Simulation summary

formula & space group & theory & real part of the dielectric constant at a wavelength of 633 nm & imaginary dielectric function ε$_{2}$(633 nm) \\
\hline
ScZrPtZn & Pmmm & r²SCAN & -4.3 & 16 \\
Hf$_{3}$TiN & C2/m & r²SCAN & 5.0 & 21 \\